We ran r2SCAN on tetragonal silver oxide Ag<sub>4</sub>O<sub>3</sub> in I4<sub>1</sub>/amd (without spin polarization) and found that its theoretical density is 7.05 g/cm3, its energy of cohesion is 2.99 eV/atom and its D(E<sub>F</sub>) is 0.63 per eV per atom.
We ran r2SCAN on orthorhombic AgCr<sub>2</sub>Se<sub>3</sub>Cl in Ima2 (element: Cl) and found that its principal component of the electric field gradient at the chlorine nucleus is -1.08 10²¹ V/m², its EFG asymmetry parameter η at Cl is 0.55, its C<sub>Q</sub>(³⁵Cl) is 2.14 MHz and its NQR frequency ν(³⁵Cl) is 1.12 MHz.
We ran r2SCAN+rVV10 on orthorhombic BaICl in Pnma and found that its shear modulus μ is 16 GPa and its Young's modulus is 41 GPa.
We ran r2SCAN on cubic gadolinium ruthenium hydride Gd<sub>2</sub>RuH<sub>6</sub> in Fm-3m and found that its largest atom-resolved magnetic moment is 7.15 μ_B, its magnetisation μ<sub>0M</sub> is 1.94 T, its modulus of the electron spin polarization P(E<sub>F</sub>) is 31 % and its lowest energy among non-FM spin configurations, referenced to FM is 37 meV per magnetic atom.
When hexagonal sodium strontium phosphide NaSrP in P-62m is calculated with G0W0 with the Wannier-Mott model (from r2SCAN), the lowest direct excitonic transition energy from G₀W₀ and the Bethe–Salpeter equation is 2.43 eV.
When monoclinic thallium cadmium hafnium oxide Tl<sub>2</sub>CdHfO<sub>4</sub> in P2/m is calculated with HSE06+D3, the net magnetization is 0.00 μB/atom.
We ran r2SCAN on monoclinic potassium hafnium oxide K<sub>2</sub>HfO<sub>3</sub> in C2/m and found that its theoretical density is 5.53 g/cm3, its energy relative to competing phases is 5 meV per atom and its energy of cohesion is 5.48 eV/atom.
We ran r2SCAN+rVV10 on cubic cesium silver titanium sulfide CsAg<sub>3</sub>TiS<sub>4</sub> in P-43m and found that its heat of formation is -0.83 eV/atom.
We ran r2SCAN on rhombohedral rubidium bismuth tantalum oxide Rb<sub>2</sub>BiTaO<sub>6</sub> in R-3m and found that its heat of formation is -2.00 eV/atom.
When TaCo4P2 in P42/mnm is calculated with r2SCAN, the mean atomic volume is 11.5 Å^3/atom.
When tetragonal KAg<sub>2</sub>AsO<sub>4</sub> in I-42m is calculated with PBE, the theoretical density is 5.06 g/cm3, the energy relative to competing phases is -3 meV per atom and the energy of cohesion is 3.67 eV/atom.
When rhombohedral magnesium cadmium telluride MgCd<sub>3</sub>Te<sub>4</sub> in R3m is calculated with r2SCAN+D3, the theoretical density is 5.28 g/cm3 and the energy relative to competing phases is 0 meV per atom.
When BaPtTeO6 in P312 is calculated with r2SCAN, the mean atomic volume is 15.5 Å^3/atom.
We ran PBE on Hf4Ni7Sn6 in Im-3m and found that its net magnetization is 0.00 μB/atom.
When rhombohedral indium vanadium iodide InVI<sub>3</sub> in R-3 is calculated with r2SCAN+rVV10, the mean atomic volume is 36.8 Å^3/atom.
When orthorhombic CeHg<sub>3</sub>Cd<sub>2</sub>Zn intermetallic in Fmm2 is calculated with PBE, the largest atom-resolved magnetic moment is 1.05 μ_B, the magnetisation μ<sub>0M</sub> is 0.00 T, the modulus of the electron spin polarization P(E<sub>F</sub>) is 0.0 % and the lowest energy among non-FM spin configurations, referenced to FM is -17 meV per magnetic atom.